First-principles data

F⁻ attack on a GaF2(H2O)-OGa(OH)2(H2O) cluster representing Ga2O3 with Ga–O bond rupture in aqueous medium, with 3 extra explicit water molecules and 1 M etchant, route where the new group first attaches to the metal | ωB97M-V/SMD//B3LYP-D4 (remark: this method missed its lab check; the metal has fewer neighbors than in many solids, so may react far more easily than its film; the metal may hold too few waters; ωB97M-V's barriers on metals are below measured ones; forms with a further bridge, which can be much lower, were left out) | Gibbs energy barrier at 25 °C (largest rise from the reactants or any minimum reached first): 31.5 kJ/mol | log10 of the Eyring rate per bond in s⁻¹ (25 °C, 1 mol/L of etchant): 7.3
O-site vacancy in 1:2 In:Zn amorphous oxide (cation atomic ratio) | DD-PBE0 (remark: a learned potential made the glass; not checked against measurements) | standard deviation over samples of the long-range migration barrier from the deepest site (charge +2): 0.12 eV
F(ads) on the Si-terminated (111) face of NiSi2, 2.0 × 10¹⁴ F atoms/cm², lowest-energy position | BEEF-vdW on rescaled rev-vdW-DF2 geometries (remark: the same calculation in rev-vdW-DF2 missed its lab check on pure metals) | adsorption energy (F taken from gaseous HF minus ½ H2, negative if exothermic): -1.52 eV
gas-phase reaction ZrF4 + H2O → ZrF3(OH) + HF | PBE0-D3(BJ) (remark: not checked against measurements; the saddle lies below the separated products; the barrier from the reactants' complex may be much higher) | activation enthalpy at 298 K (one step, from separated reactants): 5.5 kJ/mol | activation entropy at 298 K and 1 bar (one step, from separated reactants): -130 J/(mol K)
cubic NiAl intermetallic [Pm-3m], substitutional iron impurity at the nickel site | RPBE on r2SCAN geometries | magnetic moment of Fe: 1.06 μB
clean (100) surface of TiN, reaction [C2H3O2]* + WCl5 → Cl* + [C2H3O2]WCl4* at a full inhibitor layer of acetic acid (bound by AcOH → C2H3O2* + ½ H2; 5.6 per nm²), lateral cell area 1.78 nm², under 10 Pa of gas | transition-state theory on optB88-vdW//r2SCAN+rVV10 (remark: not checked against measurements; an unconfirmed saddle; each molecule is taken to wait as the bound ion; the adsorbed precursor is ionized, so this holds only at about one per cell; with estimated vibrations) | Arrhenius activation energy of the reaction from the adsorbed state (400 °C): 0.87 eV | log10 of the rate constant of the reaction from the adsorbed state in s⁻¹ (400 °C): 4.1 | log10 of the forward rate per site in s⁻¹, ignoring the reverse reaction (400 °C): 0.1
Si(100)-(2×1), with one Cl on each dimer atom, Si2H6 adsorbed, 1.18 nm² cell | transition-state theory on ωB97M-V//r2SCAN+rVV10 (remark: not checked against measurements; a lower, reacted state exists) | log10 of the rate constant of molecular desorption in s⁻¹ (150 °C): 12.8
bare W(110) versus methylated amorphous SiO2 (a model of SiOCH), with 2.8 Si-CH3 and 1.4 OH per nm², initial uptake of bis(ethylcyclopentadienyl)ruthenium after the inhibitor 3-hexyne (100 Pa; a full layer wherever it stays), precursor at 10 Pa | transition-state theory on optB88-vdW//r2SCAN+rVV10 (no better than guessing on published processes) (remark: r2SCAN+rVV10 missed its lab check on sticking probabilities; first steps on ideal surfaces, not a film's selectivity; one patch of a glass that a learned potential made; the limits are for a further step that takes 1 s or no time; the slab may have a lower form; this approach missed its lab check on selectivity; uptake on SiOCH may be too high; uptake on W(110) is rough) | lower limit of log10 of the uptake rate on W(110) over that on SiOCH (150 °C): -3.4 | upper limit of log10 of the uptake rate on W(110) over that on SiOCH (150 °C): 0.3
gas-phase bond fission of CClBrI2 yielding CBrI2 + Cl | r2SCAN-D4//ωB97X-D3(BJ) (remark: not checked against measurements) | bond dissociation energy at 0 K: 2.64 eV
reaction in water of the OH⁻ anion with the silicon nitride model compound SiF3-NH2 to break the Si–N bond, 3 extra explicit H2O, [etchant] = 1 M, associative pathway | ωB97M-V/SMD//B3LYP-D4 (remark: this method missed its lab check; the change with temperature is unreliable; ωB97M-V's Si-N barriers are far below those from measured etch rates) | Gibbs energy barrier at 80 °C (largest rise from the reactants or any minimum reached first): 49.8 kJ/mol | log10 of the Eyring rate per bond in s⁻¹ (80 °C, 1 mol/L of etchant): 5.5
perovskite PbTiO3, (001) film at -3% biaxial strain, space group P4mm, pseudocubic axes a ≤ b | DFT-LDA (remark: not checked against measurements; functionals give different forms of the perovskite cell; the cell is polar, so this may be a frozen ferroelectric's response) | ionic polarization from formal charges: 63.5 μC/cm²
H interstitial in 4:2:3 (In:Ga:Zn) amorphous In-Ga-Zn oxide, mean of the values at the individual sites | HISS (remark: a learned potential made the glass; not checked against measurements; some of its traps are shallow in r2SCAN, and may ionise in a larger cell) | transition level below conduction band (+1/-1): -0.48 eV | transition level below conduction band (+1/-1, after any downhill hop at each charge): -0.49 eV